First-principles data

DD-PBE0 predicts that an O vacancy in amorphous InGaZnO4 (168-atom sample no. 2) (remark: a learned potential made the glass; not checked against measurements) has a defect level +2/0 below EC (positive = below the CBM), with each charge state at its minimum-energy site of 0.13 eV.